First-principles data

[PET-OMat-S (machine-learned potential)] tetragonal V4CrNi3 (space group #123): min. optical phonon freq. at Γ (imag. as negative) = 75.97 1/cm
[EAM (force field)] FeCo3Ni3 (space group I4mm): min. optical phonon freq. at Γ (imag. as negative) = 92.01 1/cm
[r2SCAN+D3(BJ)] monoclinic C4H12Br4CuN2 (space group #15), at 9 GPa: min. optical phonon freq. at Γ (imag. as negative) = 44.56 1/cm
[DFT (PBEsol)] rhombohedral SrGeBr6 (space group #166) (remark: doubtful: it relaxed to a cell whose proportions differ from the given one's by over 8%): min. optical phonon freq. at Γ (imag. as negative) = -49.42 1/cm
[MEAM (force field)] tetragonal Mn14FeCo (space group #123): min. optical phonon freq. at Γ (imag. as negative) = 81.54 1/cm
[rVV10] trigonal Sc2CF2 (space group #164): min. optical phonon freq. at Γ (imag. as negative) = 178.6 1/cm
[MACE-MPA-0 (machine-learned potential)] hexagonal Cu10AlPt (space group #189): min. optical phonon freq. at Γ (imag. as negative) = 65.45 1/cm
[MACE-MPA-0 (machine-learned potential)] orthorhombic Co5Pb (space group #65): min. optical phonon freq. at Γ (imag. as negative) = 30.46 1/cm